DFT results

1. melt-quenched amorphous InGaZnO₄ (quench rate 3 K/ps), Zn atom (neighbours O at 1.96, 2.00, 2.06 and 2.22 Å; H at 1.74 Å; nearest metal In at 2.86 Å; 1.74 Å from the defect) at an O vacancy with one H 2.4 Å away (charge -1; as H on metal; the missing O was bonded to 2 Ga and 1 Zn; the metals nearest to the vacant site are Zn at 1.4 Å, Ga at 1.4 Å, Ga at 2.0 Å, Zn at 3.4 Å and Zn at 3.7 Å): r2SCAN ΔSCF (remark: not checked against measurements; a learned potential made the glass; it may ionize in a larger cell; metals trap two of the electrons, and in HSE06 such forms are almost never as stable as charge +1; without the cell's charged background, about 0.2 eV higher per unit of positive charge) ΔBE(Zn 2p) relative to the Zn mean in the defect-free film -0.43 eV
2. a-GaZnO (Ga:Zn = 2:1), Zn atom (with a share of the trapped electrons; neighbours O at 1.96, 2.00 and 2.05 Å; nearest metal Ga at 2.49 Å; 1.58 Å from the defect) at an O vacancy (charge 0; the missing O was bonded to 2 Ga and 1 Zn; nearest metals Ga at 1.5 Å, Ga at 1.6 Å, Zn at 1.6 Å, Zn at 3.7 Å and Ga at 3.8 Å): HSE06 ΔSCF on r2SCAN geometries (remark: not checked against measurements; a learned potential made the glass) ΔBE(Zn 2p) relative to the Zn mean in the defect-free film 0.34 eV
3. amorphous InGaZn₄O₇ capped with amorphous Al₂O₃, Zn atom (bonded to 4 O at 1.88 to 2.13 Å; 3.4 Å from the defect's centre; 4.0 Å into the amorphous InGaZn4O7 from the interface) at N on O's site with added H (charge +5; spin moment 1 μB; 6.7 Å into the amorphous InGaZn4O7 from the interface) in a stack: HSE06 ΔSCF (remark: atoms' shifts narrowly missed their lab check; one small model of the interface; the mean of any spin-split line; includes a wider rearrangement of the stack; an unsure alignment; atoms move off their sites) change in the same atom's Zn 2p binding energy on introducing the defect 1.55 eV
4. amorphous In-Ga-Zn-O (In:Ga:Zn = 2:1:3), Zn atom (with a share of the trapped electrons; neighbours O at 1.95, 2.04 and 2.11 Å; nearest metal In at 2.71 Å; 4.38 Å from the defect) at an O vacancy holding one H (charge -1; as H on metal; the missing O was bonded to 2 In and 1 Ga; nearest metals Ga at 2.0 Å, In at 2.4 Å, In at 2.4 Å, Zn at 3.1 Å and Ga at 3.1 Å): LAK ΔSCF on r2SCAN geometries (remark: not checked against measurements; a learned potential made the glass; it may ionize in a larger cell; metals trap two of the electrons, and in HSE06 such forms are almost never as stable as charge +1; includes a lasting rearrangement of the glass; without the cell's charged background, about 0.2 eV higher per unit of positive charge) ΔBE(Zn 2p) relative to the Zn mean in the defect-free film -0.11 eV
5. zinc-blende ZnSe (F-43m), In on Zn's site next to N on Se's site, charge 0, atom: Zn with 1 N at 1.99 Å and 3 Se at 2.51 to 2.54 Å, 2.0 Å from the defect: HSE06 ΔSCF on r2SCAN geometries (remark: such values missed their lab check, which had only other elements) ΔBE(Zn 2p) vs. defect-free bulk -0.26 eV
6. a-InZnO (In:Zn = 2:1), Zn atom (with a share of the trapped electrons; neighbours O at 1.98, 1.98 and 2.18 Å; nearest metal In at 2.58 Å; 1.77 Å from the defect) at an O vacancy (charge 0; the missing O was bonded to 3 In and 1 Zn; nearest metals Zn at 1.8 Å, In at 1.8 Å, In at 2.5 Å, In at 2.7 Å and Zn at 3.8 Å): LAK ΔSCF on r2SCAN geometries (remark: not checked against measurements; a learned potential made the glass) ΔBE(Zn 2p) relative to the Zn mean in the defect-free film 0.07 eV
7. bixbyite In₂O₃, Ga–Zn complex (Ga(In)–Zn(In)), charge -1, on the In site with 6 O at 2.18 Å and the In site with 6 O at 2.13 to 2.23 Å, atom: Zn with 6 O at 2.07 to 2.30 Å, part of the defect: HSE06 ΔSCF on r2SCAN geometries (remark: such values missed their lab check, which had only other elements) Zn 2p core-level binding energy shift relative to substitutional Zn on the In site in charge state -1 0.13 eV
8. amorphous In-Ga-Zn oxide (In:Ga:Zn = 1:3:6), Zn atom (neighbours O at 1.96, 1.98, 2.07 and 2.24 Å; H at 1.68 Å; nearest metal Zn at 2.74 Å; 1.68 Å from the defect) at two interstitial H from a split H2 (charge 0; as one H on metal and a hydroxyl; the metals nearest to either H are Zn at 1.7 Å, Zn at 1.8 Å, Ga at 2.3 Å, Zn at 2.5 Å and In at 2.7 Å): LAK ΔSCF on r2SCAN geometries (remark: not checked against measurements; a learned potential made the glass) ΔBE(Zn 2p) relative to the Zn mean in the defect-free film -0.08 eV
9. a-InZnO (In:Zn = 1:2), Zn atom (with a share of the trapped electrons; neighbours O at 1.90 and 2.05 Å; nearest metal Zn at 2.39 Å; 1.72 Å from the defect) at an O vacancy (charge 0; the missing O was bonded to 1 In and 3 Zn; nearest metals Zn at 1.7 Å, Zn at 1.8 Å, In at 2.2 Å, Zn at 2.7 Å and In at 3.0 Å): HSE06 ΔSCF on r2SCAN geometries (remark: not checked against measurements; a learned potential made the glass; it may ionize in a larger cell; includes a lasting rearrangement of the glass) ΔBE(Zn 2p) relative to the Zn mean in the defect-free film 0.06 eV
10. amorphous In-Ga-Zn-O (In:Ga:Zn = 1:3:2), Zn atom (neighbours O at 1.91, 1.95, 1.97 and 2.12 Å; nearest metal Zn at 2.82 Å), defect-free, quenched sample 6: LAK ΔSCF on r2SCAN geometries (remark: not checked against measurements; a learned potential made the glass) ΔBE(Zn 2p) relative to the Zn mean in the defect-free film 0.20 eV
11. amorphous SiO₂ on an amorphous InGaZnO₄ substrate (structural model 2), Zn atom (bonded to 3 O at 1.94 to 2.01 Å and 1 N at 2.01 Å; bonded to the added N; 2.3 Å into the amorphous InGaZnO4 from the interface) at N on O's site with added H (charge +6; 0.2 Å into the amorphous InGaZnO4 from the interface) in a stack: HSE06 ΔSCF (remark: atoms' shifts narrowly missed their lab check; one small model of the interface; includes a wider rearrangement of the stack; an unsure alignment) change in the same atom's Zn 2p binding energy on introducing the defect 1.41 eV
12. amorphous In-Ga-Zn-O (In:Ga:Zn = 1:2:1), Zn atom (neighbours O at 1.93, 1.94, 1.95 and 1.97 Å; nearest metal Ga at 3.10 Å), defect-free, quenched sample 6: LAK ΔSCF on r2SCAN geometries (remark: not checked against measurements; a learned potential made the glass) ΔBE(Zn 2p) relative to the Zn mean in the defect-free film -0.48 eV
13. a-InZnO (In:Zn = 1:3), Zn atom (with a share of the trapped electrons; neighbours O at 1.98, 2.05 and 2.10 Å; nearest metal Zn at 2.45 Å; 4.29 Å from the defect) at interstitial H (charge -1; as a hydroxyl; nearest metals Zn at 2.4 Å, Zn at 2.4 Å, Zn at 2.7 Å, Zn at 2.8 Å and Zn at 2.9 Å): HSE06 ΔSCF on r2SCAN geometries (remark: not checked against measurements; a learned potential made the glass; it may ionize in a larger cell; metals trap two of the electrons, and in HSE06 such forms are almost never as stable as charge +1; includes a lasting rearrangement of the glass; without the cell's charged background, about 0.2 eV higher per unit of positive charge) ΔBE(Zn 2p) relative to the Zn mean in the defect-free film -0.19 eV
14. amorphous In-Ga-Zn-O (In:Ga:Zn = 2:1:2), Zn atom (neighbours O at 1.95, 1.95, 2.01 and 2.08 Å; nearest metal Zn at 3.18 Å; 2.48 Å from the defect) at interstitial H (charge +1; as a hydroxyl; nearest metals Zn at 2.5 Å, Zn at 2.5 Å, Ga at 2.5 Å, In at 2.7 Å and In at 3.2 Å): HSE06 ΔSCF on r2SCAN geometries (remark: not checked against measurements; a learned potential made the glass; without the cell's charged background, about 0.2 eV higher per unit of positive charge) ΔBE(Zn 2p) relative to the Zn mean in the defect-free film 0.50 eV
15. amorphous In-Ga-Zn-O (In:Ga:Zn = 4:1:1), Zn atom (neighbours O at 1.92, 2.06 and 2.13 Å; H at 1.56 Å; nearest metal Ga at 2.93 Å; 1.56 Å from the defect) at interstitial H (charge -1; as H on metal; nearest metals Zn at 1.6 Å, In at 2.4 Å, Ga at 2.9 Å, In at 3.0 Å and In at 3.0 Å): HSE06 ΔSCF on r2SCAN geometries (remark: not checked against measurements; a learned potential made the glass; usually not the lowest form at this charge; without the cell's charged background, about 0.2 eV higher per unit of positive charge) ΔBE(Zn 2p) relative to the Zn mean in the defect-free film -0.25 eV
16. amorphous Ga-Zn oxide (Ga:Zn = 5:1), Zn atom (neighbours O at 1.93, 1.93, 2.06 and 2.15 Å; nearest metal Ga at 3.09 Å; 2.27 Å from the defect) at an O vacancy (charge +2; the missing O was bonded to 3 Ga and 1 Zn; nearest metals Zn at 2.3 Å, Ga at 2.4 Å, Ga at 2.5 Å, Ga at 2.6 Å and Ga at 3.2 Å): r2SCAN ΔSCF (remark: not checked against measurements; a learned potential made the glass; includes a lasting rearrangement of the glass; without the cell's charged background, about 0.2 eV higher per unit of positive charge) ΔBE(Zn 2p) relative to the Zn mean in the defect-free film 0.56 eV
17. amorphous In-Ga-Zn oxide (In:Ga:Zn = 1:1:2), Zn atom (with a share of the trapped electrons; neighbours O at 2.03, 2.04 and 2.04 Å; nearest metal In at 2.77 Å; 2.45 Å from the defect) at interstitial H (charge -1; as a hydroxyl; nearest metals Zn at 2.4 Å, Zn at 2.4 Å, Zn at 2.5 Å, Zn at 2.8 Å and In at 2.9 Å): LAK ΔSCF on r2SCAN geometries (remark: not checked against measurements; a learned potential made the glass; it may ionize in a larger cell; metals trap two of the electrons, and in HSE06 such forms are almost never as stable as charge +1; includes a lasting rearrangement of the glass; without the cell's charged background, about 0.2 eV higher per unit of positive charge) ΔBE(Zn 2p) relative to the Zn mean in the defect-free film -0.38 eV
18. zinc-blende ZnS (F-43m), Na on Zn's site next to a vacancy of S, charge -1, atom: Zn with 3 S at 2.36 to 2.45 Å, 2 Zn at 3.00 Å and 1 Na at 3.15 Å, 1.9 Å from the defect: HSE06 ΔSCF on r2SCAN geometries (remark: such values missed their lab check, which had only other elements) ΔBE(Zn 2p) vs. defect-free bulk -0.22 eV
19. amorphous In-Ga-Zn-O (In:Ga:Zn = 1:1:4), metal atom (of those within 4 Å) whose 1s level changes most at an O vacancy (charge +2): LAK ΔSCF on r2SCAN geometries (remark: not checked against measurements; a learned potential made the glass; without the cell's charged background, about 0.2 eV higher per unit of positive charge; some sites include a lasting rearrangement of the glass) site-averaged Zn 2p CLS in 3-fold oxygen coordination (13 sites, site BE minus mean Zn BE in the defect-free film) 0.80 eV
20. amorphous In-Ga-Zn oxide (In:Ga:Zn = 3:1:1), Zn atom (neighbours O at 1.91, 1.99 and 2.00 Å; H at 1.62 Å; nearest metal In at 3.01 Å; 1.62 Å from the defect) at an O vacancy with one H 3.9 Å away (charge -1; as H on metal; the missing O was bonded to 2 In and 1 Zn; the metals nearest to the vacant site are Ga at 1.1 Å, Zn at 1.8 Å, Zn at 2.0 Å, In at 3.3 Å and Zn at 3.4 Å): HSE06 ΔSCF on r2SCAN geometries (remark: not checked against measurements; a learned potential made the glass; it may ionize in a larger cell; metals trap two of the electrons, and in HSE06 such forms are almost never as stable as charge +1; without the cell's charged background, about 0.2 eV higher per unit of positive charge) ΔBE(Zn 2p) relative to the Zn mean in the defect-free film -0.06 eV
21. amorphous In-Ga-Zn-O (In:Ga:Zn = 5:1:6), Zn atom (neighbours O at 1.95, 2.01, 2.08, 2.09 and 2.33 Å; nearest metal Zn at 2.83 Å; 3.82 Å from the defect) at interstitial H (charge +1; as a hydroxyl; nearest metals In at 2.6 Å, Zn at 2.7 Å, In at 2.8 Å, In at 2.8 Å and Ga at 2.9 Å): r2SCAN ΔSCF (remark: not checked against measurements; a learned potential made the glass; without the cell's charged background, about 0.2 eV higher per unit of positive charge) ΔBE(Zn 2p) relative to the Zn mean in the defect-free film 0.19 eV
22. a-GaZnO (Ga:Zn = 1:2), Zn atom (with a share of the trapped electrons; neighbours O at 1.93, 2.04 and 2.05 Å; nearest metal Zn at 2.48 Å; 4.13 Å from the defect) at interstitial H (charge -1; as a hydroxyl; nearest metals Zn at 2.3 Å, Zn at 2.4 Å, Zn at 2.6 Å, Zn at 2.7 Å and Ga at 3.0 Å): LAK ΔSCF on r2SCAN geometries (remark: not checked against measurements; a learned potential made the glass; metals trap two of the electrons, and in HSE06 such forms are almost never as stable as charge +1; includes a lasting rearrangement of the glass; without the cell's charged background, about 0.2 eV higher per unit of positive charge) ΔBE(Zn 2p) relative to the Zn mean in the defect-free film -0.48 eV
23. amorphous In-Zn oxide (In:Zn = 1:5), Zn atom (neighbours O at 1.91, 1.95 and 1.99 Å; H at 1.71 Å; nearest metal Zn at 2.82 Å; 1.71 Å from the defect) at an O vacancy holding two H (charge 0; as two H on metals; the missing O was bonded to 4 Zn; nearest metals Zn at 1.7 Å, Zn at 2.0 Å, Zn at 2.1 Å, Zn at 2.6 Å and In at 3.1 Å): HSE06 ΔSCF on r2SCAN geometries (remark: not checked against measurements; a learned potential made the glass) ΔBE(Zn 2p) relative to the Zn mean in the defect-free film 0.19 eV
24. a-InZnO (In:Zn = 1:1), Zn atom (neighbours O at 1.93, 1.97 and 2.06 Å; H at 1.70 Å; nearest metal Zn at 2.79 Å; 1.7 Å from the defect) at an O vacancy holding two H (charge +2; as one H on metal and a hydroxyl; the missing O was bonded to 2 In and 2 Zn; nearest metals Zn at 1.9 Å, In at 2.1 Å, Zn at 2.6 Å, In at 3.0 Å and In at 3.6 Å): r2SCAN ΔSCF (remark: not checked against measurements; a learned potential made the glass; without the cell's charged background, about 0.2 eV higher per unit of positive charge) ΔBE(Zn 2p) relative to the Zn mean in the defect-free film 0.20 eV
25. amorphous In-Ga-Zn-O (In:Ga:Zn = 2:3:1), Zn atom (neighbours O at 1.85, 1.92, 1.99 and 2.11 Å; nearest metal Zn at 2.72 Å), defect-free, quenched sample 6: HSE06 ΔSCF on r2SCAN geometries (remark: not checked against measurements; a learned potential made the glass) ΔBE(Zn 2p) relative to the Zn mean in the defect-free film -0.04 eV
26. amorphous InGaZnO₄ capped with amorphous Al₂O₃, Zn atom (bonded to 3 O at 1.84 to 1.99 Å; 4.0 Å from the defect's centre; 0.4 Å into the amorphous InGaZnO4 from the interface) at N on O's site with added H (charge +5; spin moment 1 μB; 3.7 Å into the amorphous InGaZnO4 from the interface) in a stack: PBEsol ΔSCF on HSE06 geometries (remark: atoms' shifts narrowly missed their lab check; one small model of the interface; the mean of any spin-split line; includes a wider rearrangement of the stack; an unsure alignment; atoms move off their sites) change in the same atom's Zn 2p binding energy on introducing the defect 1.81 eV
27. amorphous In₃GaZn₂O₈ capped with amorphous HfO₂, Zn atom (bonded to 4 O at 1.96 to 2.08 Å; 2.0 Å from the defect's centre; 0.1 Å into the amorphous In3GaZn2O8 from the interface) at an O vacancy (charge +2; 0.4 Å into the amorphous HfO2 from the interface) in a stack: PBEsol ΔSCF on HSE06 geometries (remark: atoms' shifts narrowly missed their lab check; one small model of the interface; includes a wider rearrangement of the stack; atoms move off their sites) change in the same atom's Zn 2p binding energy on introducing the defect 0.38 eV, Zn 2p chemical shift due to initial-state effects, relative to the same atom in the defect-free system 0.48 eV, core-hole screening contribution to the Zn 2p shift with respect to the same atom in the absence of the defect -0.10 eV
28. amorphous In-Ga-Zn-O (In:Ga:Zn = 2:1:1), Zn atom (neighbours O at 1.94, 2.05, 2.16 and 2.19 Å; H at 1.66 Å; nearest metal In at 3.09 Å; 1.66 Å from the defect) at an O vacancy holding one H (charge -1; as H on metal; the missing O was bonded to 1 In, 1 Ga and 1 Zn; nearest metals Ga at 1.5 Å, In at 1.8 Å, Zn at 2.1 Å, In at 3.6 Å and In at 3.6 Å): HSE06 ΔSCF on r2SCAN geometries (remark: not checked against measurements; a learned potential made the glass; it may ionize in a larger cell; metals trap two of the electrons, and in HSE06 such forms are almost never as stable as charge +1; without the cell's charged background, about 0.2 eV higher per unit of positive charge) ΔBE(Zn 2p) relative to the Zn mean in the defect-free film -0.24 eV
29. amorphous Ga-Zn oxide (Ga:Zn = 1:5), Zn atom (with a share of the trapped electrons; neighbours O at 1.99, 1.99 and 2.00 Å; nearest metal Ga at 2.38 Å; 2.64 Å from the defect) at an O vacancy holding one H (charge -1; as H on metal; the missing O was bonded to 1 Ga and 3 Zn; nearest metals Ga at 1.7 Å, Zn at 1.8 Å, Zn at 2.3 Å, Zn at 2.6 Å and Zn at 3.1 Å): LAK ΔSCF on r2SCAN geometries (remark: not checked against measurements; a learned potential made the glass; it may ionize in a larger cell; metals trap two of the electrons, and in HSE06 such forms are almost never as stable as charge +1; without the cell's charged background, about 0.2 eV higher per unit of positive charge) ΔBE(Zn 2p) relative to the Zn mean in the defect-free film -0.57 eV
30. amorphous InGa₃Zn₂O₈ capped with amorphous Al₂O₃, Zn atom (bonded to 3 O at 1.82 to 1.99 Å; 2.8 Å from the defect's centre; 0.2 Å into the amorphous InGa3Zn2O8 from the interface) at an O vacancy (charge +2; 0.2 Å into the amorphous InGa3Zn2O8 from the interface) in a stack: HSE06 ΔSCF (remark: atoms' shifts narrowly missed their lab check; one small model of the interface; includes a wider rearrangement of the stack) change in the same atom's Zn 2p binding energy on introducing the defect 1.37 eV
31. a-GaZnO (Ga:Zn = 1:1), Zn atom (with a share of the trapped electrons; neighbours O at 1.85 and 2.33 Å; nearest metal Ga at 2.40 Å; 2.17 Å from the defect) at an O vacancy holding one H (charge -1; as H on metal; the missing O was bonded to 2 Ga and 1 Zn; nearest metals Ga at 1.7 Å, Ga at 2.0 Å, Zn at 2.2 Å, Ga at 3.6 Å and Ga at 3.6 Å): HSE06 ΔSCF on r2SCAN geometries (remark: not checked against measurements; a learned potential made the glass; metals trap two of the electrons; without the cell's charged background, about 0.2 eV higher per unit of positive charge) ΔBE(Zn 2p) relative to the Zn mean in the defect-free film 0.31 eV
32. zinc blende GaAs, Zn–vacancy complex (Zn(Ga)–V(As)), charge 0, atom: Zn with 3 As at 2.38 Å, part of the defect: r2SCAN ΔSCF (remark: such values missed their lab check, which had only other elements; one k-point can split like atoms by about 0.3 eV) Zn 2p core-level binding energy shift relative to substitutional Zn on the Ga site in charge state -1 0.78 eV, initial-state contribution to the Zn 2p core-level shift relative to substitutional Zn on the Ga site in charge state -1 0.64 eV, core-hole screening contribution to the Zn 2p binding-energy shift with respect to substitutional Zn_Ga with charge -1 0.14 eV